Simulation summary

r2SCAN meta-GGA run on Ru (space group P63/mmc), Al-Ti pair (Al on Ru's site and Ti on Ru's site), 96-site supercell, 5.05 Å apart, on lattice sites 5.06 Å apart, sharing 1 host neighbour finished: shortest Ti-Ru distance = 2.62 Å, displacement of Ti off the lattice site = 0.02 Å